Calculated properties

1. pyrite-type MgSe2, electrons: r2SCAN + spin-orbit coupling thermoelectric power at 600 K and a carrier density of 1e+18 cm⁻³ -728 uV/K, thermoelectric power at 600 K and a carrier density of 1e+19 cm⁻³ -529 uV/K, thermoelectric power at 600 K and a carrier density of 1e+20 cm⁻³ -332 uV/K, thermoelectric power at 600 K and a carrier density of 1e+21 cm⁻³ -146 uV/K